Computed values

single interstitial Au atom in a-W36Si14N50, starting positions at the largest voids, after relaxation, mean over sites; PBEsol on r²SCAN geometries (remark: not checked against measurements; a learned potential made the glass; the glass settled further at some sites); solution energy relative to bulk Au: 1.12 eV
TiSi (#62), Ti-site Li, rich limits from the elemental reference phases or the onset of spontaneous vacancy formation, neglecting secondary compound phases; optB86b-vdW on r²SCAN geometries (remark: not checked against measurements); dissolution energy of Li from bulk Li (Ti-rich): 2.00 eV; dissolution energy of Li from bulk Li (Si-rich): 0.45 eV
RuSi (Pm-3m), interstitial Cd; PBEsol on r²SCAN geometries (remark: not checked against measurements; it pushes an atom of Si off its site); solution energy of Cd relative to bulk Cd: 8.09 eV
single interstitial Au atom in a-InGaZnO4, charge +2, Fermi level at the gap centre, ⟨lowest-energy site⟩ averaged over the simulation cells; r²SCAN+rVV10 on r²SCAN geometries (remark: not checked against measurements; a learned potential made the glass; charge or spin leaves the guest in some cells); solution energy relative to bulk Au: 1.02 eV; incorporation energy relative to an isolated Au atom: -2.80 eV